Crystal; Case; Method; Remark; Vertical distance between the top and bottom atoms [Å]; Mean outward NN displacement Δr around the defect [Å]; Largest host-atom relaxation distance [Å]
MnO8Pt3; neutral O-site vacancy (next to 1 Mn and 2 Pt) in a sheet, calculated in a cell of 36 atoms; r2SCAN meta-GGA; not the ground state; 2.020; -0.031; 0.113